crystal, case, functional, remark, energy relative to the bulk rutile (P42/mnm) phase without strain [meV per cation], energy of the equally strained crystal that it was cut from relative to the bulk rutile (P42/mnm) phase without strain [meV per cation]
free-standing rutile (P42/mnm) TiO2(101) slab with 6 cation layers, "εxx = εyy = +2%, clean slab", r2SCAN on r2SCAN+rVV10 geometries, not checked against measurements; these methods wrongly put other TiO2 phases below rutile, 342.1, 22.6